Calculations on a surface Hf atom (bonded to 4 F and 4 O; 2.2 Å below the adsorbate-free surface's top heavy atom; one of 2 alike) beside reacted HfI4 (split into HfI3 (on F) and I (on Hf)) on fluorinated m-HfO2(-111) at a coverage of 18.3 F atoms nm⁻² (coverage = 0.76/nm2) with r2SCAN on r2SCAN+rVV10 geometries (remark: the surface is metastable, as it has a lower form; other products may be lower; less sure, as electrons probably drifted into a level that the hole pulls down) yield a Bader atomic charge q(Hf) in the core-hole final state, hole charge counted of 2.81 e.
With r2SCAN on r2SCAN+rVV10 geometries, we obtain for a Hf atom (in C4H13HfN2O; bonded to 2 N and O, and to 2 O of the surface) of the adsorbed product of the step O-Hf(C5H5)(NMe2)2* + H2O → O-Hf(NMe2)2(OH)* + CpH (earlier: HfCp(NMe2)3 binds at O-H and loses NMe2 as HNMe2) on α-cristobalite SiO2(101) surface with 4.9 single silanol groups per nm² (coverage = 0.61/nm2) (remark: the product may have lower forms) a ground-state Bader charge of Hf of 2.49 e, a Bader atomic charge q(Hf) in the core-hole final state, hole charge counted of 2.56 e and a Bader electrons gained by the adsorbate upon core-hole creation (overestimates the charge transfer) of 0.26.